Computed values

Formula	Symmetry	Theory	Result
CuVS2	P63/mmc	r2SCAN	heat of formation -0.80 eV/atom
C12H18S6	R-3	r2SCAN+rVV10	V_zz(S) -23.2 ×10²¹ V/m²; η of the EFG at S 0.67; magnitude of C_Q(S) 38.9 MHz; highest S NQR frequency 20.8 MHz
Ba8IrPt3	R-3m	r2SCAN+rVV10	5d-projected local density of states at the Fermi level per eV per barium atom 0.45; 5d-projected local density of states at the Fermi level per eV per iridium atom 0.091; 5d-projected local density of states at the Fermi level per eV per platinum atom 0.032
Sr3WN4	Pbca	r2SCAN	average volume per atom 18.6 Å³ per atom